According to r2SCAN, orthorhombic Co5Al (Cmmm) has a bandwidth of hyperbolic dispersion of 0.00 eV.

According to r2SCAN, tetragonal Ni8Si (I4/mmm) has a bandwidth of hyperbolic dispersion of 0.00 eV.

At the r2SCAN level, NiPt2 (I4/mmm) shows a bandwidth of hyperbolic dispersion of 0.00 eV.

At the r2SCAN level, orthorhombic CaRuZn (Imma) shows a bandwidth of hyperbolic dispersion of 0.00 eV.